Computed values

At the r²SCAN+rVV10 with HSE06 band edges level, a substitutional As impurity at the S site (AsS) in tetragonal barium trisulfide (BaS3) in #113 (on the 2c site with fractional coordinates (0, 0.5, 0.21)) shows a (+/0) defect level above the top of the valence band of 0.42 eV, a (+/0) defect level below the bottom of the conduction band of 2.05 eV, a (0/-) defect level above the top of the valence band of 1.28 eV and a (0/-) defect level below the bottom of the conduction band of 1.19 eV.
At the r2SCAN level, the hexagonal SnCdEu (10-11) surface in #186 (top layer Cd, then Sn and, on the other side, top layer Eu, then Cd) shows a mean E_surf of 0.86 J/m2 and a mean tensile surface stress τ (in-plane average) of 0.7 N/m.